DFT results

HSE06+D3(BJ) predicts that trigonal ZrSnS2Te2 (P3m1, #156) ([11-20] axis strained uniaxially by +1.5%) has a computed band gap Eg of 0.00 eV. HISS predicts that orthorhombic V2Al (Cmcm, #63) (remark: without LO-TO splitting) has a highest optical phonon frequency at Γ of 396 1/cm.